DFT results

At the r2SCAN meta-GGA level, a substitutional Si impurity at the As site in wurtzite indium arsenide [No. 186] (doped with 6.25% silicon) (remark: doubtful) shows a total spin magnetic moment of the cell of 0.250 Bohr magnetons and a highest spin magnetic moment among all atomic sites of 0.037 Bohr magnetons.
According to r2SCAN meta-GGA, the neutral Ga vacancy (site 1 of 2) in ScInGaN3 [No. 156] (36-atom supercell) has a total spin magnetic moment of the cell of 3 Bohr magnetons and a highest spin magnetic moment among all atomic sites of 0.648 Bohr magnetons.
According to SOGGA, a substitutional Co impurity at the Cu site in Sr2Cu2HfSe5 [No. 12] (doped with 25% cobalt) has a total spin magnetic moment of the cell of 2.007 Bohr magnetons and a highest spin magnetic moment among all atomic sites of 1.769 Bohr magnetons.
At the DD-RSH-CAM level, a substitutional Lu impurity at the Hf site in cubic hafnium pyrovanadate [No. 205] (site fraction 1/4) shows a total spin magnetic moment of the cell of 1 Bohr magnetons and a highest spin magnetic moment among all atomic sites of 0.107 Bohr magnetons.
According to DFT (PBEsol), Li substituting for Cd in Mg2CdZn2O5 [I-4m2] (1 in 5) (remark: doubtful) has a total spin magnetic moment of the cell of 0.262 Bohr magnetons and a highest spin magnetic moment among all atomic sites of 0.030 Bohr magnetons.
According to PBEsol+D3(BJ), I substituting for S (site 4 of 4) in 8H-ZnS [P63mc] (12.5% I) (remark: doubtful: the moment doesn't fit the electron count, so bands are partly filled on this k-mesh) has a total spin magnetic moment of the cell of 0.620 Bohr magnetons and a highest spin magnetic moment among all atomic sites of 0.235 Bohr magnetons.
According to WC, a neutral Mg-on-Sc antisite (site 1 of 2) in MgSc2GeO6 [R3] (40-atom cell) has a total spin magnetic moment of the cell of 1 Bohr magnetons and a highest spin magnetic moment among all atomic sites of 0.117 Bohr magnetons.
According to r2SCAN meta-GGA, a substitutional Sn impurity at the In site in antiperovskite Ti3InN (site fraction 1/8) (remark: doubtful: the moment doesn't fit the electron count, so bands are partly filled on this k-mesh) has a total spin magnetic moment of the cell of 2.144 Bohr magnetons and a highest spin magnetic moment among all atomic sites of 0.504 Bohr magnetons.
According to SCAN, a neutral Sn vacancy in Cd2SnO4 [Pbam] (28-atom cell) has a total spin magnetic moment of the cell of 4 Bohr magnetons and a highest spin magnetic moment among all atomic sites of 0.718 Bohr magnetons.
At the DFT (PBEsol) level, Cd substituting for Ag in KAgF6 [R-3m] (1 in 4) shows a total spin magnetic moment of the cell of 3 Bohr magnetons and a highest spin magnetic moment among all atomic sites of 0.385 Bohr magnetons.
According to DFT-LDA, a substitutional Bi impurity at the Mn site (site 1 of 2) in Cs2Mn3Se4 [No. 72] (site fraction 1/12) (remark: not the ground state) has a total spin magnetic moment of the cell of 54 Bohr magnetons and a highest spin magnetic moment among all atomic sites of 4.761 Bohr magnetons.
According to MS0, the neutral O self-interstitial in Cd6SnO8 [No. 225] (30-atom supercell) has a total spin magnetic moment of the cell of 0.000 Bohr magnetons and a highest spin magnetic moment among all atomic sites of 0.000 Bohr magnetons.
According to HSE06 hybrid DFT, the neutral O vacancy (site 1 of 2) in Ba2CaRuO6 [No. 87] (30-atom supercell) (remark: not the ground state) has a total spin magnetic moment of the cell of 8 Bohr magnetons and a highest spin magnetic moment among all atomic sites of 1.607 Bohr magnetons.
At the DD-RSH-CAM level, the neutral Ra vacancy in Ra2MgF6 [No. 139] (45-atom supercell) shows a total spin magnetic moment of the cell of 2 Bohr magnetons and a highest spin magnetic moment among all atomic sites of 0.487 Bohr magnetons.
According to MS0, a substitutional Y impurity at the Mg site in rocksaline MgMoN2 (site fraction 1/8) (remark: doubtful) has a total spin magnetic moment of the cell of 0.500 Bohr magnetons and a highest spin magnetic moment among all atomic sites of 0.069 Bohr magnetons.
At the HSEsol level, the neutral O vacancy (next to 1 Fe and 1 Ru) in Ba3RuFe2O9 [No. 164] (30-atom supercell) shows a total spin magnetic moment of the cell of 26 Bohr magnetons and a highest spin magnetic moment among all atomic sites of 4.145 Bohr magnetons.